formula	case	functional	remark	peak energy of the proposed pathway relative to the adsorbed products at infinite separation [eV]
elementary step O$_2$* → 2O* on Rh(211) with an O precoverage of 7.5 × 10¹⁴ atoms/cm²	1.07 nm² cell	RPBE//rev-vdW-DF2	the layer rearranges into a higher form than its reference, and a lower one may exist; no saddle, as the path falls straight to the products	1.52